Within HSEsol, the Mg_Ga-Mg_Ga complex in wurtzite GaN (charge-state-specific ground-state geometry) (remark: not checked against measurements) is found to have a lowest principal value of the elastic dipole (positive if it expands the crystal) (charge -1, Fermi level at the valence band top) of 5.6 eV, a middle principal value of the elastic dipole (positive if it expands the crystal) (charge -1, Fermi level at the valence band top) of 10.1 eV and a highest principal value of the elastic dipole (positive if it expands the crystal) (charge -1, Fermi level at the valence band top) of 10.7 eV.